Calculated properties

Task: estimate the RPBE result for model 2 of the a-SiO$_2$/a-InGaZnO$_4$ interface with a nearby oxygen vacancy (5.4 Å into the amorphous SiO2 from interface 1, total charge 0, reaction: Si-Si + H2S → Si-SH + H-Si) (remark: one path at one site in one model; an end point may not be fully relaxed; not checked against measurements).
Answer: E$_{FS}$ relative to neutral site + H$_2$S(g) 1.09 eV

Q: What does rev-vdW-DF2 give for IrF$_6$ on Al-precovered Ir(211) (3.7 Al/nm²) (1.09 nm² of surface per periodic cell) (remark: this method missed its lab check on clean surfaces; the surface itself rearranges; it may split as it lands)?
A: The adsorption energy, with more negative values meaning stronger binding is -5.51 eV.

Q: What does rev-vdW-DF2 give for the reaction 2 Al(CH3CH(CH2)CH3)3(g) + Ni(acac)2(g) → Ni(s) + 2 Al(CH3CH(CH2)CH3)2(acac)(g) + 2 CH3C(CH2)CH3(g) + H2(g) (acac: acetylacetonate) (remark: this method missed its lab check, putting depositions too far uphill)?
A: The reaction energy from total electronic energies is -3.08 eV, the Δ$_r$G at 200 °C, p$_i$ = 1 bar for every gas is -4.65 eV, the Δ$_r$G at 300 °C, p$_i$ = 1 bar for every gas is -4.92 eV and the Δ$_r$G at 400 °C, p$_i$ = 1 bar for every gas is -5.20 eV.

Q: What does HSE06 on r2SCAN geometries give for an O atom (bonded to 3 Ga; 2.80 Å from the defect) at an O vacancy holding one H (charge +1; as H on metal; the missing O was bonded to 2 In, 1 Ga and 1 Zn; nearest metals Ga at 1.7 Å, In at 2.4 Å, Zn at 2.6 Å, In at 2.8 Å and Zn at 3.2 Å) in non-crystalline InGaZnO$_4$ (remark: such values missed their lab check; a learned potential made the glass)?
A: The ¹⁷O quadrupole coupling constant (C_Q) is 5.42 MHz.

Task: estimate the HSE06 + transition-state theory with a kT/h prefactor result for an O dangling bond (backed by one Si) near the interface of SiO2 on Si(001) (model 2) (3.4 Å into the amorphous SiO2 from interface 2, total charge 0, reaction: O-H + H′2 → O-H′ + HH′) (remark: one path at one site in one model; this method missed its lab check).
Answer: log10 of the ZPE-corrected forward rate constant in s⁻¹ at 125 °C -19.0, log10 of the ZPE-corrected forward rate constant in s⁻¹ at 400 °C -5.7, log10 k_−1 (k_−1 in s⁻¹, reverse step, ZPE-corrected) at 125 °C -19.4 and log10 k_−1 (k_−1 in s⁻¹, reverse step, ZPE-corrected) at 400 °C -6.0

Q: What does PBE0-D3(BJ)/SMD//B3LYP-D4 with 12 explicit outer waters give for [Zr(OH)$_4$(H$_2$O)$_2$](aq) + C$_2$H$_5$NO$_2$ ⇌ [Zr(C$_2$H$_4$NO$_2$)(OH)$_3$(H$_2$O)](aq) + 2 H$_2$O (ligand, in any protonation state: acetohydroxamate) (remark: not checked against measurements, and ωB97M-V/SMD's mean absolute error on binding constants is 1.8 log units)?
A: The log10(K$_{eq}$) at T = 25 °C is 8.7.

Task: estimate the CCSD(T) with measured sublimation enthalpies and rev-vdW-DF2's formation energy of the solid result for the reaction 5 Ni(acac)2(g) + 13 Al(C2H5)3(g) → Ni5Al3(s) + 10 Al(C2H5)2(acac)(g) + 19 C2H4(g) + 19/2 H2(g) (acac: acetylacetonate).
Answer: reaction enthalpy at 298 K -12.79 eV

Task: estimate the ωB97M-V//ωB97X-D3(BJ) result for the gas-phase dissociative ionization e⁻ + SiF(NHMe) → SiF⁺ + NHMe + 2 e⁻ (remark: not checked against measurements).
Answer: 0 K thermochemical limit for the reaction 11.60 eV

Task: estimate the r2SCAN+rVV10 result for the reaction O-H* + O-Zr(NMe2)3* → (O)2Zr(NMe2)2* + HNMe2 (later ligand exchange; following O-H* + Zr(NMe2)4 → O-Zr(NMe2)3* + HNMe2; the grafted Zr is bonded to two O of the surface) on m-ZrO$_2$($\bar{1}$11) surface hydroxylated with 4.5 bridge-bonded OH per nm² (cell cross-section 1.33 nm² parallel to the surface) (remark: not checked against measurements; other bonds change too).
Answer: reaction energy to the separated products 1.57 eV and E$_{des}$ (product) 0.95 eV

Task: estimate the transition-state theory on ωB97M-V//r2SCAN+rVV10 with a CCSD(T) cluster correction result for the reaction N-H* + SiH3(NSi2H6) → N-SiH3* + disilazane (first ligand exchange) on NH$_2$/NH-terminated β-Si$_3$N$_4$(0001) (6.0 NH$_2$ nm⁻², 6.0 NH nm⁻²) (cell cross-section 1.50 nm² parallel to the surface) (remark: r2SCAN+rVV10 missed its lab check on barriers; a higher saddle may lie on the way; a lower path may exist).
Answer: log₁₀ of the first-order rate constant for reaction from the adsorbed state, in s⁻¹, at 300 °C 1.7 and log₁₀ of the first-order rate constant for reaction from the adsorbed state, in s⁻¹, at 400 °C 3.1

Q: What does harmonic transition-state theory on rev-vdW-DF2 give for breakdown of SiH(CH$_3$)$_3$ already adsorbed on ruthenium (0001) into SiH(CH$_3$)$_2$* and CH$_3$* (remark: this method missed its lab check on barriers; it probably has a faster way to split)?
A: The log10(k$_1$/s⁻¹), forward step, T = 200 °C is 3.3, the log10(k$_1$/s⁻¹), forward step, T = 300 °C is 4.5, the log10(k$_1$/s⁻¹), forward step, T = 400 °C is 5.3, the lg(k$_{rev}$/s⁻¹) at 300 °C, site-normalised, unit coverages is -10.9 and the log10 of the reactive sticking probability at 300 °C is -7.4.

Task: estimate the DD-RSH-CAM result for calcium-site magnesium in calcium fluoride (CaF$_2$) (Fm$\bar{3}$m) (remark: this charge state isn't settled).
Answer: nearest-neighbour distance d$_{NN}$ of Mg (neighbour: F), charge -2 2.01 Å and Mg dopant offset from the lattice site at q = -2 0.61 Å

Q: What does rev-vdW-DF2 give for cyclo[CCH$_2$CH$_2$CH(O)CHCH$_2$CH$_2$CH]* + O* → cyclo[CCH(O)CH$_2$CH$_2$CCHCH$_2$CH$_2$]* + OH* on Rh(211) (remark: not checked against measurements)?
A: The energy change of the surface reaction, each species adsorbed on its own is -0.44 eV.

Task: estimate the transition-state theory on rev-vdW-DF2//r2SCAN+rVV10 result for Mo(C6H6)2 adsorbed on a full inhibitor layer of aniline (bound by aniline → C6H6N* + ½ H2; 4.5 per nm²) on bare TiN(100) (1.78 nm² cell, gas at 10 Pa) (remark: not checked against measurements; a structure isn't fully relaxed; with estimated vibrations).
Answer: log10(equilibrium coverage) of the molecularly adsorbed species at 250 °C, as a fraction of sites and with reactions neglected -8.1

Q: What does scalar-relativistic MP2 give for the F + Tl system (two neutral atoms in free space) (lowest state found, referenced to the free atoms) (remark: not checked against measurements; lacks spin-orbit coupling, which matters here)?
A: The two-body interaction energy at 1.5 Å separation is 2.409 eV, the two-body interaction energy at 1.6 Å separation is -1.105 eV and the two-body interaction energy at 1.8 Å separation is -4.460 eV.

Task: estimate the a collision-limit estimate on ωB97M-V//PBE0-D3(BJ) result for the gas-phase reaction AlCl3(NMe3) → AlCl3 + NMe3 (remark: not checked against measurements).
Answer: common logarithm of an upper bound on the high-pressure-limit rate constant in s⁻¹ at 200 °C -1.4, common logarithm of an upper bound on the high-pressure-limit rate constant in s⁻¹ at 300 °C 2.1 and common logarithm of an upper bound on the high-pressure-limit rate constant in s⁻¹ at 400 °C 4.6

Task: estimate the ωB97X-D3(BJ) result for the transition state of the gas-phase ligand exchange Pt(CH2CHCH2)2 + Al(CH3)3 → Pt(CH2CHCH2)(CH3) + Al(CH2CHCH2)(CH3)2 (singlet path).
Answer: imaginary frequency magnitude 162 cm-1, r(Pt–Al) for the extra bond linking the two reactants 2.53 Å, Pt–Al Mayer BO (additional inter-reactant bond) 0.30 and Hirshfeld charge of the first reactant fragment 0.20 e

Task: estimate the hybrid DFT (HSE06) result for an oxygen vacancy in a stack of (001)-oriented monoclinic HfO$_2$ between two TaC(001) electrodes (in monoclinic HfO$_2$, 4.6 Å from the outermost electrode layer at interface 1, site with 3 Hf nearest neighbours, areal density 7.5×10¹³ cm⁻²) (remark: one site in one model; not checked against measurements).
Answer: E$_f$ at the electrode's E$_F$ (O$_2$ molecule reference) 6.40 eV, ΔE(O at this site → O interstitial inside the metal electrode), negative if downhill 7.88 eV, scavenging energy for moving this site's O into an existing C vacancy in the electrode (negative = favourable) 4.11 eV and relocation energy of oxygen from this site to the nearest interface (negative if favorable) 2.78 eV

Task: estimate the ωB97M-V/SMD//B3LYP-D4 with no outer waters result for [Fe(SO$_3$)(H$_2$O)$_5$]+ in water (octahedral, sextet, ligand bound by 1 O; ligand, in any protonation state: sulfite).
Answer: HOMO energy -9.383 eV, LUMO energy (may be a diffuse state) -1.610 eV, ΔE$_{solv}$ (continuum model) -480.7 kJ mol⁻¹ and electric dipole moment μ (centre-of-mass origin) 25.08 D

Task: estimate the rev-vdW-DF2 result for an adatom of H on free-standing monolayer h-BN (remark: not checked against measurements).
Answer: E$_{form}$ (neutral, from H$_2$ gas) 2.36 eV

Q: What does B2GP-PLYP-D3(BJ)//ωB97X-D3(BJ) give for the gas-phase electron-impact dissociative ionization Ru(OAc)$_3$ + e⁻ → OAc⁺ (rearranged) + Ru(OAc)$_2$ + 2e⁻ (remark: not checked against measurements)?
A: The 0 K thermochemical limit for the reaction is 10.90 eV.

Q: What does ωB97M-V without VV10//ωB97X-D3(BJ) give for gaseous HfF4(OH2) (name: aquatetrafluorohafnium) (remark: not checked against measurements)?
A: The average static electronic dipole polarizability is 6.40 Å³.

Q: What does PBEsol (partly with r2SCAN force constants) + T-matrix and Boltzmann transport give for Nb on Hf's site in monoclinic HfO2 (P21/c) (charge +1, no free-carrier scattering, 1e20 defects/cm³, averaged over directions) (remark: the same calculation in r2SCAN missed its lab check on dopants that give free carriers; the defect's scattering is probably a little low; the host's anharmonic force constants fit less well than usual)?
A: The suppression of the phonon thermal conductivity at room temperature is 4.7 % and the increase in inverse thermal conductivity at room temperature is 3.8 m K/kW.

Task: estimate the PBEsol ΔSCF on r2SCAN geometries result for silicon-site phosphorus complexed with an interstitial nitrogen atom in 4H-silicon carbide (4H polytype, charge 0, on the Si site with 4 C at 1.89 to 1.90 Å, atom: C with 1 N at 1.42 Å and 3 Si at 1.84 to 1.85 Å, 1.4 Å from the defect) (remark: such values missed their lab check).
Answer: C 1s binding energy shift with respect to the corresponding site in the pristine bulk 0.37 eV and C 1s core-level shift with respect to the site-averaged pristine bulk value 0.39 eV